Crystal; Space group; Theory; Remark; Mixing energy relative to TiS and CoS in the P63/mmc structure [meV atom⁻¹]
Ti2CoS3; P6_322; DFT (r2SCAN); "not the ground state; doubtful: the cell and its end members may not have kept one structure"; -59.67